Calculations on Cs2MnSe2 [Ibam] with r²SCAN+rVV10 yield a maximum local moment m<sub>max</sub> of 4.19 Bohr magnetons, a μ_0M_s of 0.00 T and a ferromagnetic stabilization energy relative to the lowest competing magnetic order of -133 meV per magnetic atom.

With HSE06, we obtain for orthorhombic yttrium nickelate a calculated min. direct gap of 1.11 eV.